Relaxed structures from a DFT study of an O vacancy near the interface of orthorhombic Hf0.5Zr0.5O2(100) on amorphous Al2O3

They can include metastable forms and reference structures, such as a clean host or a free molecule. Learned potentials proposed many of the starting structures, and made any amorphous part.

A periodic cell (Al54Hf25O180Zr25, charge +2), relaxed in HSE06:
284
Lattice="11.3069 0 0 0.0483 11.343 0 0 0 24.4208" pbc="T T T"
O 6.22 1.601 0.04
O 7.146 3.955 0.017
O 3.636 8.178 0.106
O 7.528 8.714 0.127
O 4.506 10.799 0.114
O 1.421 3.375 0.205
O 4.738 4.497 0.242
O 8.649 6.114 0.168
O 10.102 10.069 0.396
O 9.056 2.197 0.542
O 11.162 6.447 0.527
O 1.823 10.983 0.525
Zr 6.503 11.087 0.831
Zr 4.18 6.388 1.029
Zr 1.959 1.61 1.147
Zr 8.903 4.246 1.129
Zr 11.111 8.308 1.219
Hf 5.577 3.029 1.449
Hf 1.088 5.07 1.403
Hf 3.243 9.72 1.427
Hf 9.905 0.613 1.549
Hf 7.58 7.216 1.501
O 3.811 1.816 1.927
O 8.189 10.947 1.952
O 10.689 4.063 2.105
O 1.531 8.665 2.091
O 5.938 6.212 2.258
O 9.46 7.944 2.417
O 0.446 1.16 2.507
O 2.808 5.7 2.524
O 5.135 10.21 2.453
O 6.149 1.196 2.611
O 7.308 3.431 2.556
O 3.851 8.042 2.74
O 8.399 5.665 2.798
O 1.702 3.396 2.852
O 10.57 10.314 2.898
O 0.401 6.468 3.096
O 7.121 8.542 3.111
O 2.686 11.031 3.089
O 9.424 1.794 3.228
O 4.877 3.933 3.214
Zr 4.521 0.451 3.572
Zr 8.802 9.665 3.701
Zr 11.174 2.89 3.782
Zr 2.101 7.512 3.795
Zr 6.623 5.119 3.853
Hf 7.58 1.851 4.06
Hf 3.085 4.306 4.063
Hf 9.912 6.377 4.085
Hf 5.362 8.561 4.105
Hf 0.809 10.942 4.114
O 7.7 11.137 4.622
O 10.145 4.358 4.724
O 5.429 6.565 4.716
O 1.025 8.95 4.703
O 2.379 5.888 5.127
O 9.242 8.109 5.086
O 4.733 10.328 5.069
O 0.158 1.313 5.179
O 6.953 3.529 5.179
O 5.676 1.323 5.262
O 1.613 3.424 5.42
O 8.127 5.813 5.373
O 3.581 8.108 5.406
O 10.397 10.387 5.458
O 2.241 11.239 5.741
O 8.814 2.024 5.824
O 4.333 4.279 5.782
O 11.163 6.602 5.816
O 6.65 8.846 5.802
Zr 8.747 4.077 6.437
Zr 10.992 8.643 6.434
Zr 6.475 10.898 6.365
Zr 4.229 6.358 6.451
Zr 1.838 1.745 6.625
Hf 5.487 2.893 6.736
Hf 0.946 5.116 6.727
Hf 7.777 7.41 6.723
Hf 3.24 9.705 6.721
Hf 9.901 0.599 6.752
O 3.759 1.776 7.216
O 6.085 6.258 7.249
O 10.598 3.94 7.29
O 1.522 8.656 7.32
O 8.268 10.813 7.304
O 2.715 5.638 7.693
O 0.372 1.077 7.797
O 7.254 3.421 7.762
O 9.522 7.944 7.771
O 5.008 10.213 7.753
O 6.112 1.16 7.993
O 8.461 5.659 7.985
O 3.877 7.953 8.004
O 1.558 3.373 8.125
O 10.598 10.195 8.061
O 0.381 6.281 8.421
O 7.157 8.504 8.442
O 2.642 10.904 8.429
O 9.363 1.783 8.482
O 4.888 3.998 8.459
Zr 4.378 0.573 9.042
Zr 6.633 5.155 9.023
Zr 2.112 7.371 9.017
Zr 11.053 2.857 9.124
Zr 8.81 9.698 9.115
Hf 0.799 10.787 9.336
Hf 7.576 1.852 9.439
Hf 3.104 3.996 9.393
Hf 9.89 6.395 9.372
Hf 5.382 8.557 9.413
O 5.373 6.527 9.821
O 3.186 1.954 9.918
O 0.936 8.791 9.928
O 10.06 4.376 10.001
O 7.704 11.179 9.97
O 2.45 5.732 10.235
O 0.181 1.182 10.325
O 7.01 3.596 10.355
O 9.3 8.112 10.424
O 8.067 5.887 10.543
O 4.737 10.334 10.466
O 10.304 10.42 10.649
O 5.727 1.348 10.713
O 3.529 8.054 10.658
O 1.306 3.473 10.761
O 6.795 8.904 10.98
O 8.896 2.034 11.149
O 4.352 4.226 11.215
O 11.124 6.604 11.171
O 2.108 10.917 11.169
Zr 1.863 1.55 11.547
Zr 4.094 6.275 11.642
Zr 8.605 4.166 11.675
Zr 11.054 8.749 11.675
Zr 6.497 10.858 11.711
Hf 0.791 5.05 11.925
Hf 7.869 7.42 11.971
Hf 3.376 9.529 12.119
Hf 9.995 0.614 12.197
Hf 5.316 2.733 12.246
O 5.895 6.854 12.326
O 10.432 4.122 12.664
O 2.356 5.931 12.732
O 8.425 10.684 12.709
O 3.402 1.978 12.763
O 1.501 8.538 12.789
O 0.379 1.641 12.941
O 7.095 3.381 12.973
O 8.296 5.713 13.101
O 9.672 8.086 13.135
O 5.194 9.797 13.137
O 11.115 10.358 13.117
O 6.097 0.915 13.219
O 3.809 7.71 13.424
O 7.378 8.267 13.825
O 9.414 1.974 13.907
O 1.354 3.881 13.908
Al 5.619 7.802 13.887
O 2.865 10.442 13.897
Al 10.956 2.983 13.958
O 4.404 3.806 14.12
Al 2.108 7.162 14.057
Al 8.664 9.516 14.091
Al 2.878 2.91 14.192
Al 1.194 9.922 14.21
Al 7.912 2.737 14.381
O 0.312 6.375 14.46
Al 7.678 5.758 14.758
O 5.921 6.091 14.781
Al 10.188 7.371 14.752
Al 6.397 0.345 14.857
Al 4.2 9.954 15.019
Al 4.471 5.177 15.197
O 1.582 8.429 15.291
O 7.778 10.566 15.272
O 8.084 4.155 15.425
Al 0.962 4.97 15.411
O 2.755 5.816 15.351
O 10.037 9.07 15.402
O 6.983 1.831 15.515
O 5.268 8.54 15.476
O 2.337 2.111 15.556
O 10.799 3.879 15.589
O 0.778 10.984 15.647
O 8.927 6.612 15.734
O 5.056 11.325 15.804
Al 1.671 0.905 16.52
O 3.229 9.943 16.534
Al 11.017 9.976 16.599
Al 9.368 4.007 16.661
O 4.45 4.893 16.947
Al 6.127 8.156 16.982
Al 2.207 8.64 16.955
Al 8.216 10.316 16.968
Al 7.327 2.004 17.211
O 1.166 5.236 17.226
O 9.079 2.345 17.276
O 7.862 8.639 17.325
O 6.655 6.468 17.411
Al 2.923 5.658 17.483
O 9.818 10.919 17.453
Al 4.341 11.001 17.496
Al 8.56 6.891 17.677
O 7.313 0.31 17.77
O 0.486 1.392 17.762
O 3.088 7.381 17.773
O 0.714 9.169 17.816
O 2.802 0.644 17.868
Al 5.943 4.873 17.906
O 5.344 9.419 17.908
O 6.447 3.226 17.957
O 8.979 5.088 17.994
Al 10.126 1.225 18.186
O 10.331 7.147 18.276
Al 0.22 5.849 18.608
O 5.064 0.269 19.018
Al 1.653 1.086 19.188
O 3.104 5.343 19.304
Al 0.051 8.336 19.312
Al 6.902 0.099 19.479
O 1.218 6.998 19.5
Al 4.995 9.233 19.592
O 5.854 4.967 19.669
O 7.979 6.818 19.724
O 10.183 2.087 19.778
O 1.668 2.837 19.766
O 10.847 4.718 19.777
Al 3.06 7.245 19.752
O 3.221 9.206 19.844
Al 9.039 5.133 19.949
O 4.986 7.495 19.872
O 0.54 11.186 19.999
O 8.743 0.153 20.089
Al 3.047 3.877 20.247
O 9.846 8.904 20.153
O 4.445 2.832 20.307
O 8.12 3.693 20.317
Al 6.303 6.479 20.344
O 6.428 9.99 20.343
Al 4.452 1.08 20.442
O 6.794 1.628 20.377
Al 0.071 3.183 20.42
Al 6.268 3.384 20.407
O 2.771 0.549 20.534
Al 8.588 1.962 20.648
Al 10.252 10.597 20.668
Al 2.061 10.243 20.754
O 0.839 8.939 20.987
Al 8.908 7.696 21.126
O 9.328 5.999 21.563
O 3.051 7.164 21.815
O 5.027 0.292 21.963
O 2.516 4.279 21.954
O 0.215 2.746 22.139
O 6.428 6.284 22.086
O 7.769 8.717 22.053
Al 6.346 10.285 22.079
O 6.197 3.563 22.243
O 8.724 2.08 22.427
Al 0.288 8.108 22.416
O 2.799 10.097 22.433
O 10.304 10.551 22.426
O 0.482 6.349 22.46
Al 2.142 5.893 22.644
O 5.317 8.906 22.581
Al 3.611 8.55 22.784
Al 1.794 2.964 22.933
O 9.887 7.976 22.93
Al 3.668 0.139 23.097
Al 6.611 7.794 23.119
Al 7.229 2.529 23.302
Al 10.073 6.003 23.276
O 2.761 1.599 23.436
Al 10.188 2.462 23.436
Al 6.078 4.998 23.388
Al 8.886 9.569 23.395
O 7.458 10.873 23.366
O 10.07 4.229 23.793
O 0.832 8.929 23.848
Al 0.256 10.667 23.817
O 11.162 1.079 24.239
O 5.953 6.691 24.349
O 2.451 5.82 24.38

A periodic cell (Al54Hf25O180Zr25, charge +1, net moment 1 μB), relaxed in HSE06:
284
Lattice="11.3069 0 0 0.0483 11.343 0 0 0 24.4208" pbc="T T T"
O 7.131 3.962 0.034
O 6.216 1.603 0.074
O 3.626 8.183 0.118
O 7.538 8.688 0.114
O 4.495 10.791 0.104
O 1.403 3.387 0.187
O 4.72 4.497 0.237
O 8.642 6.108 0.171
O 10.089 10.071 0.395
O 9.022 2.192 0.519
O 11.152 6.455 0.524
O 1.818 10.988 0.527
Zr 6.451 11.106 0.897
Zr 4.164 6.392 1.045
Zr 1.936 1.628 1.143
Zr 8.889 4.246 1.14
Zr 11.111 8.313 1.227
Hf 1.085 5.068 1.412
Hf 9.887 0.615 1.549
Hf 5.559 3.044 1.457
Hf 7.571 7.213 1.503
Hf 3.25 9.737 1.454
O 3.798 1.828 1.859
O 8.171 10.958 1.96
O 10.671 4.061 2.094
O 1.539 8.64 2.085
O 5.937 6.192 2.244
O 9.457 7.935 2.42
O 0.427 1.153 2.495
O 2.811 5.659 2.527
O 5.093 10.24 2.473
O 7.314 3.423 2.557
O 6.098 1.212 2.668
O 3.859 8.022 2.737
O 1.663 3.392 2.818
O 8.386 5.669 2.8
O 10.563 10.305 2.888
O 0.397 6.441 3.096
O 7.106 8.555 3.098
O 2.665 11.004 3.112
O 9.414 1.788 3.219
O 4.891 3.938 3.22
Zr 4.432 0.577 3.667
Zr 8.8 9.663 3.704
Zr 11.164 2.89 3.778
Zr 2.109 7.471 3.792
Zr 6.611 5.128 3.859
Hf 7.576 1.851 4.067
Hf 3.084 4.189 4.085
Hf 9.903 6.373 4.08
Hf 5.345 8.622 4.095
Hf 0.813 10.923 4.106
O 7.724 11.132 4.631
O 10.088 4.349 4.698
O 5.453 6.602 4.71
O 0.989 8.903 4.675
O 2.406 5.856 5.121
O 9.234 8.106 5.086
O 4.713 10.372 5.1
O 0.157 1.301 5.151
O 6.951 3.534 5.181
O 5.744 1.312 5.317
O 1.478 3.49 5.418
O 8.121 5.822 5.378
O 3.575 8.12 5.393
O 10.393 10.378 5.453
O 8.834 2.03 5.825
O 4.34 4.292 5.809
O 11.156 6.59 5.81
O 6.645 8.861 5.799
O 2.16 11.152 5.798
Zr 8.753 4.082 6.425
Zr 4.233 6.365 6.423
Zr 11.007 8.638 6.417
Zr 6.497 10.902 6.377
Zr 1.891 1.764 6.519
Hf 9.942 0.607 6.737
Hf 5.49 2.886 6.733
Hf 0.963 5.13 6.722
Hf 7.774 7.418 6.716
Hf 3.257 9.7 6.738
O 3.772 1.742 7.24
O 10.597 3.966 7.295
O 6.085 6.262 7.25
O 1.532 8.627 7.313
O 8.294 10.825 7.313
O 2.728 5.656 7.698
O 0.423 1.096 7.756
O 7.261 3.419 7.757
O 9.528 7.951 7.764
O 5.039 10.209 7.778
O 6.128 1.161 8.015
O 8.46 5.668 7.986
O 3.893 7.955 8.003
O 1.59 3.382 8.091
O 10.625 10.203 8.051
O 0.388 6.291 8.435
O 7.17 8.512 8.446
O 9.393 1.781 8.481
O 4.898 3.989 8.47
O 2.678 10.855 8.47
Zr 4.391 0.575 9.046
Zr 6.635 5.156 9.014
Zr 2.123 7.376 9.012
Zr 11.088 2.864 9.086
Zr 8.834 9.706 9.099
Hf 0.821 10.797 9.318
Hf 7.598 1.851 9.426
Hf 3.109 4.001 9.381
Hf 9.893 6.395 9.361
Hf 5.391 8.566 9.409
O 5.383 6.531 9.824
O 3.201 1.961 9.927
O 0.946 8.8 9.928
O 10.076 4.373 9.998
O 7.718 11.176 9.975
O 2.459 5.734 10.237
O 0.202 1.188 10.304
O 7.029 3.594 10.345
O 9.308 8.116 10.419
O 8.075 5.887 10.543
O 4.749 10.336 10.488
O 10.315 10.428 10.643
O 5.741 1.349 10.716
O 1.315 3.478 10.741
O 3.538 8.059 10.661
O 6.797 8.903 10.992
O 8.902 2.029 11.155
O 4.365 4.232 11.221
O 11.13 6.61 11.174
O 2.117 10.922 11.184
Zr 1.873 1.555 11.536
Zr 4.104 6.277 11.64
Zr 8.619 4.163 11.662
Zr 11.063 8.753 11.664
Zr 6.512 10.86 11.707
Hf 0.799 5.054 11.907
Hf 7.877 7.419 11.966
Hf 3.388 9.534 12.12
Hf 10.004 0.614 12.187
Hf 5.322 2.732 12.237
O 5.903 6.85 12.332
O 10.445 4.126 12.658
O 2.359 5.933 12.731
O 8.436 10.685 12.711
O 3.408 1.981 12.763
O 1.507 8.539 12.791
O 0.385 1.645 12.93
O 7.101 3.38 12.966
O 8.307 5.71 13.098
O 9.679 8.087 13.131
O 11.121 10.357 13.115
O 6.101 0.913 13.216
O 5.204 9.795 13.16
O 3.817 7.709 13.429
O 7.388 8.262 13.827
O 9.424 1.976 13.905
Al 10.964 2.985 13.95
O 1.361 3.881 13.908
Al 5.627 7.804 13.889
O 2.872 10.441 13.901
O 4.408 3.805 14.13
Al 2.112 7.164 14.054
Al 8.672 9.512 14.087
Al 2.883 2.909 14.192
Al 1.201 9.919 14.204
Al 7.918 2.733 14.37
O 0.315 6.377 14.464
Al 10.186 7.366 14.746
Al 6.401 0.336 14.85
Al 7.683 5.752 14.751
O 5.928 6.087 14.786
Al 4.21 9.95 15.017
Al 4.474 5.178 15.2
O 1.586 8.429 15.292
O 7.781 10.558 15.27
O 8.092 4.149 15.417
Al 0.965 4.97 15.407
O 2.757 5.818 15.352
O 10.04 9.064 15.401
O 6.996 1.819 15.503
O 5.275 8.533 15.485
O 2.337 2.108 15.554
O 10.804 3.877 15.587
O 0.78 10.98 15.644
O 8.926 6.609 15.733
O 5.063 11.322 15.807
Al 1.665 0.904 16.517
O 3.239 9.937 16.534
Al 11.018 9.97 16.595
Al 9.371 4 16.658
O 4.448 4.898 16.952
Al 6.127 8.154 16.992
Al 2.209 8.64 16.955
Al 8.215 10.312 16.966
Al 7.33 1.998 17.2
O 1.166 5.236 17.226
O 9.082 2.338 17.274
O 7.862 8.635 17.328
O 6.654 6.466 17.421
O 9.819 10.912 17.449
Al 2.922 5.661 17.485
Al 4.343 11.001 17.497
Al 8.56 6.887 17.676
O 7.312 0.305 17.766
O 0.479 1.388 17.759
O 3.088 7.382 17.777
O 0.716 9.168 17.815
O 2.795 0.638 17.862
O 6.449 3.229 17.919
Al 5.942 4.869 17.909
O 5.348 9.42 17.922
O 8.985 5.085 17.991
Al 10.119 1.215 18.194
O 10.33 7.151 18.27
Al 0.216 5.851 18.604
O 5.062 0.289 19.01
Al 1.646 1.083 19.183
O 3.102 5.343 19.306
Al 0.047 8.337 19.312
Al 6.893 0.104 19.477
O 1.214 6.999 19.497
Al 4.994 9.224 19.606
O 5.856 4.955 19.673
O 7.98 6.812 19.727
O 10.179 2.094 19.775
O 1.666 2.836 19.761
O 10.846 4.722 19.775
Al 3.056 7.245 19.76
O 3.219 9.202 19.845
O 4.987 7.486 19.873
Al 9.038 5.135 19.955
O 0.531 11.185 19.994
O 8.746 0.159 20.07
O 9.838 8.903 20.149
O 4.441 2.835 20.323
O 8.116 3.696 20.319
Al 3.042 3.879 20.25
Al 6.305 6.47 20.347
Al 4.445 1.081 20.445
O 6.793 1.633 20.372
Al 0.069 3.186 20.415
Al 6.266 3.385 20.445
O 6.41 10.009 20.357
O 2.765 0.544 20.522
Al 8.585 1.966 20.646
Al 10.244 10.595 20.67
Al 2.057 10.24 20.754
O 0.831 8.939 20.984
Al 8.908 7.697 21.141
O 9.325 5.995 21.567
O 3.043 7.17 21.818
O 2.506 4.287 21.949
O 5.008 0.3 21.97
O 7.754 8.718 22.046
O 0.205 2.75 22.131
O 6.424 6.273 22.087
Al 6.327 10.294 22.102
O 6.207 3.547 22.268
O 8.722 2.073 22.421
Al 0.277 8.112 22.416
O 2.789 10.097 22.428
O 10.293 10.556 22.425
O 0.474 6.354 22.458
O 5.305 8.9 22.575
Al 2.134 5.899 22.651
Al 3.6 8.553 22.803
Al 1.782 2.971 22.926
O 9.874 7.98 22.914
Al 3.648 0.141 23.105
Al 6.602 7.79 23.119
Al 7.252 2.519 23.347
Al 10.067 6.001 23.287
O 2.737 1.6 23.415
Al 10.181 2.466 23.432
Al 6.065 4.996 23.403
Al 8.861 9.573 23.406
O 7.431 10.867 23.394
O 10.055 4.227 23.789
O 0.818 8.934 23.845
Al 0.246 10.672 23.823
O 11.148 1.085 24.236
O 5.936 6.691 24.345
O 2.44 5.828 24.383

A periodic cell (Al54Hf25O180Zr25), relaxed in HSE06:
284
Lattice="11.3069 0 0 0.0483 11.343 0 0 0 24.4208" pbc="T T T"
O 6.208 1.603 0.104
O 7.12 3.969 0.056
O 3.62 8.184 0.121
O 7.544 8.672 0.106
O 4.482 10.793 0.098
O 1.391 3.395 0.177
O 4.708 4.495 0.236
O 8.64 6.105 0.176
O 10.08 10.074 0.394
O 8.981 2.188 0.49
O 11.147 6.463 0.517
O 1.812 10.996 0.528
Zr 6.412 11.113 0.953
Zr 1.921 1.643 1.145
Zr 4.149 6.39 1.056
Zr 8.878 4.249 1.151
Zr 11.112 8.317 1.235
Hf 1.085 5.07 1.419
Hf 5.547 3.05 1.469
Hf 7.563 7.213 1.507
Hf 3.258 9.742 1.467
Hf 9.872 0.619 1.551
O 3.779 1.844 1.842
O 8.159 10.969 1.968
O 10.659 4.057 2.084
O 1.544 8.629 2.082
O 5.933 6.184 2.238
O 9.457 7.931 2.421
O 0.417 1.151 2.49
O 2.802 5.655 2.515
O 5.096 10.214 2.455
O 7.313 3.415 2.559
O 6.049 1.22 2.713
O 3.86 8.011 2.738
O 1.638 3.404 2.795
O 8.374 5.671 2.801
O 10.561 10.306 2.879
O 0.387 6.43 3.091
O 7.11 8.553 3.102
O 2.665 10.985 3.123
O 9.403 1.789 3.208
O 4.894 3.947 3.228
Zr 4.347 0.674 3.75
Zr 8.807 9.66 3.71
Zr 11.165 2.888 3.779
Zr 2.116 7.437 3.789
Zr 6.597 5.135 3.865
Hf 7.567 1.845 4.069
Hf 3.088 4.08 4.121
Hf 9.896 6.366 4.078
Hf 5.337 8.66 4.081
Hf 0.82 10.919 4.103
O 7.737 11.125 4.635
O 10.054 4.342 4.68
O 5.469 6.627 4.709
O 0.973 8.88 4.659
O 0.14 1.289 5.139
O 2.416 5.834 5.124
O 9.228 8.1 5.086
O 4.702 10.396 5.112
O 6.945 3.533 5.175
O 5.785 1.298 5.356
O 1.392 3.525 5.415
O 8.114 5.822 5.383
O 3.571 8.128 5.382
O 10.389 10.369 5.447
O 8.84 2.03 5.825
O 4.353 4.319 5.833
O 11.148 6.582 5.806
O 6.641 8.868 5.799
O 2.125 11.11 5.821
Zr 1.954 1.777 6.428
Zr 8.752 4.076 6.417
Zr 4.232 6.375 6.404
Zr 11.017 8.632 6.403
Zr 6.513 10.9 6.385
Hf 9.975 0.613 6.726
Hf 5.476 2.876 6.721
Hf 0.976 5.141 6.719
Hf 7.769 7.419 6.71
Hf 3.267 9.699 6.741
O 3.783 1.721 7.276
O 10.591 3.987 7.299
O 6.082 6.271 7.256
O 1.54 8.607 7.306
O 8.311 10.83 7.319
O 0.445 1.105 7.74
O 7.256 3.417 7.747
O 2.738 5.67 7.706
O 9.529 7.952 7.759
O 5.053 10.207 7.792
O 6.139 1.156 8.032
O 8.454 5.67 7.988
O 3.901 7.96 8.004
O 10.643 10.2 8.04
O 1.61 3.396 8.068
O 0.391 6.3 8.443
O 7.176 8.518 8.45
O 9.404 1.786 8.476
O 4.902 3.982 8.48
O 2.695 10.828 8.491
Zr 4.398 0.576 9.049
Zr 6.631 5.154 9.005
Zr 2.127 7.383 9.008
Zr 11.112 2.864 9.052
Zr 8.848 9.709 9.083
Hf 0.829 10.814 9.298
Hf 7.608 1.851 9.412
Hf 3.108 4.006 9.371
Hf 9.893 6.391 9.35
Hf 5.396 8.57 9.406
O 5.387 6.533 9.829
O 3.211 1.967 9.936
O 0.953 8.811 9.926
O 10.088 4.37 9.997
O 7.728 11.174 9.977
O 2.461 5.736 10.241
O 0.207 1.193 10.302
O 7.041 3.591 10.336
O 9.313 8.116 10.415
O 8.077 5.885 10.543
O 4.757 10.334 10.504
O 10.32 10.432 10.634
O 5.749 1.349 10.718
O 1.322 3.48 10.727
O 3.541 8.062 10.666
O 6.797 8.9 11.002
O 8.903 2.027 11.159
O 4.374 4.237 11.229
O 11.135 6.616 11.174
O 2.126 10.927 11.191
Zr 1.881 1.559 11.529
Zr 8.63 4.16 11.65
Zr 4.109 6.279 11.639
Zr 11.07 8.757 11.65
Zr 6.525 10.861 11.701
Hf 0.805 5.057 11.89
Hf 7.883 7.416 11.96
Hf 3.396 9.539 12.117
Hf 10.015 0.616 12.174
Hf 5.327 2.73 12.228
O 5.908 6.848 12.338
O 10.456 4.13 12.655
O 2.358 5.934 12.731
O 8.446 10.687 12.71
O 3.413 1.983 12.766
O 1.511 8.541 12.791
O 0.392 1.648 12.927
O 7.103 3.381 12.96
O 8.317 5.708 13.096
O 9.683 8.089 13.127
O 11.126 10.358 13.111
O 6.105 0.909 13.213
O 5.21 9.792 13.179
O 3.821 7.708 13.434
O 7.395 8.258 13.828
O 9.432 1.979 13.902
Al 10.97 2.988 13.944
O 1.367 3.881 13.912
Al 5.633 7.807 13.89
O 2.876 10.441 13.904
O 4.41 3.804 14.141
Al 2.114 7.166 14.051
Al 8.679 9.511 14.079
Al 2.887 2.908 14.194
Al 1.205 9.917 14.197
Al 7.923 2.731 14.36
O 0.315 6.38 14.47
Al 7.686 5.747 14.745
Al 10.183 7.363 14.739
Al 6.405 0.328 14.842
O 5.933 6.085 14.791
Al 4.218 9.946 15.012
Al 4.476 5.18 15.204
O 1.589 8.43 15.292
O 7.784 10.55 15.267
O 8.099 4.144 15.412
Al 0.967 4.971 15.405
O 2.759 5.821 15.356
O 10.041 9.059 15.399
O 7.009 1.809 15.493
O 5.281 8.528 15.492
O 2.339 2.104 15.555
O 10.807 3.876 15.587
O 0.781 10.976 15.641
O 8.925 6.607 15.732
O 5.07 11.319 15.808
Al 1.661 0.902 16.514
O 3.247 9.933 16.532
Al 11.021 9.965 16.59
Al 9.372 3.993 16.656
O 4.447 4.903 16.957
Al 6.127 8.152 17
Al 2.212 8.641 16.953
Al 8.217 10.306 16.962
Al 7.334 1.992 17.189
O 1.167 5.236 17.226
O 9.085 2.331 17.275
O 7.862 8.632 17.331
O 6.654 6.464 17.431
O 9.82 10.905 17.444
Al 2.921 5.665 17.485
Al 4.345 11.001 17.496
Al 8.56 6.882 17.675
O 7.311 0.3 17.76
O 0.474 1.383 17.757
O 3.088 7.384 17.779
O 0.718 9.168 17.813
O 2.791 0.633 17.858
O 6.453 3.233 17.883
Al 5.942 4.865 17.912
O 5.352 9.42 17.932
O 8.993 5.082 17.989
Al 10.115 1.204 18.203
O 10.33 7.154 18.266
Al 0.213 5.853 18.601
O 5.062 0.304 19.003
Al 1.643 1.081 19.179
O 3.103 5.344 19.306
Al 0.045 8.339 19.312
Al 6.89 0.108 19.473
O 1.212 6.999 19.493
Al 4.997 9.219 19.616
O 5.86 4.942 19.678
O 7.983 6.807 19.728
O 10.181 2.101 19.773
O 1.668 2.837 19.754
O 10.848 4.727 19.776
Al 3.054 7.245 19.766
O 3.221 9.201 19.845
O 4.991 7.48 19.873
O 8.753 0.165 20.049
Al 9.039 5.138 19.962
O 0.527 11.185 19.99
O 9.834 8.903 20.147
O 4.441 2.837 20.339
O 8.116 3.7 20.32
Al 3.042 3.88 20.252
Al 6.308 6.462 20.35
Al 4.442 1.081 20.447
O 6.796 1.636 20.364
Al 0.071 3.19 20.413
O 6.403 10.023 20.366
O 2.762 0.541 20.512
Al 6.269 3.384 20.484
Al 8.586 1.97 20.643
Al 10.242 10.594 20.671
Al 2.056 10.239 20.753
O 0.827 8.94 20.98
Al 8.909 7.698 21.152
O 9.323 5.993 21.571
O 3.038 7.175 21.813
O 2.499 4.294 21.942
O 4.997 0.303 21.971
O 7.744 8.715 22.04
O 0.204 2.755 22.125
O 6.42 6.262 22.087
Al 6.315 10.302 22.118
O 6.227 3.529 22.295
O 8.728 2.067 22.412
Al 0.27 8.118 22.418
O 2.784 10.098 22.424
O 10.29 10.562 22.424
O 0.469 6.36 22.451
Al 2.127 5.905 22.65
O 5.298 8.896 22.57
Al 3.594 8.555 22.812
Al 1.778 2.98 22.924
O 9.866 7.985 22.903
Al 3.635 0.145 23.109
Al 6.597 7.785 23.119
Al 10.064 6.002 23.299
O 2.726 1.605 23.401
Al 7.287 2.505 23.402
Al 10.178 2.469 23.427
Al 6.059 4.989 23.417
Al 8.844 9.579 23.415
O 7.419 10.864 23.407
O 10.045 4.226 23.786
O 0.811 8.941 23.843
Al 0.24 10.678 23.831
O 11.134 1.094 24.238
O 5.929 6.688 24.343
O 2.433 5.83 24.375
